DFT results

| Compound | Case | Method | Remark | Lutetium dissolution energy (bixbyite Lu$_{2}$O$_{3}$ in, monoclinic HfO$_{2}$ out) [eV per Lu] | Change in vacuum level difference upon doping (initially higher-E$_{vac}$ face minus initially lower-E$_{vac}$ face) [eV] |
|---|---|---|---|---|---|
| isolated slab with 6 metal-atom layers built from bulk ferroelectric Pca21 Hf$_{0.5}$Zr$_{0.5}$O$_{2}$ in the (100) orientation | polarization along c, layer-ordered Hf/Zr, 1×2 surface cell, clean faces, 2 Lu on Hf sites and 1 O vacancy per 51 Å², dopants in the second cation layer on the side whose vacuum level was lower in the undoped film | PBEsol on r2SCAN+rVV10 geometries | not checked against measurements; the doped film is only metastable | 0.312 | -0.48 |